Calculated properties

Within LAK on r2SCAN geometries, a Ga atom (neighbours O at 1.85, 1.88 and 1.88 Å; H at 1.55 Å; nearest metal Zn at 3.09 Å; 1.55 Å from the defect) at an O vacancy holding one H (charge -1; as H on metal; the missing O was bonded to 1 Ga and 2 Zn; nearest metals Ga at 1.6 Å, Zn at 2.4 Å, Zn at 2.8 Å, Zn at 3.3 Å and Ga at 3.3 Å) in amorphous InGaZnO4 of low density (5.53 g/cm³) (remark: such values missed their lab check; a learned potential made the glass; metals trap two of the electrons, and in HSE06 such forms are almost never as stable as charge +1) is found to have a ⁷¹Ga quadrupolar coupling constant C_Q of -24.9 MHz and an asymmetry parameter η of the electric field gradient tensor of 0.04.